formula, symmetry, method, remark, ΔE_mix vs. Cm In3Al3As2Sb4 and Cm In3Al3P2Sb4 [meV atom⁻¹]
In3Al3AsPSb4, No. 8, HSEsol, doubtful: it includes the strain energy of another functional's geometry, 0.003